{"compound": "Ti4GaC2", "space_group": "Cmcm", "system": "neutral Ti vacancy (4-fold site), 42-atom cell, from the pure elements", "method": "r²SCAN", "formation energy [eV]": 6.46}
{"compound": "AlB2-type yttrium disilicide", "system": "Li_Si defect, 1/16 substitution", "method": "optB88-vdW", "remark": "doubtful: it includes the strain energy of another functional's geometry", "substitution energy [eV]": -1.31}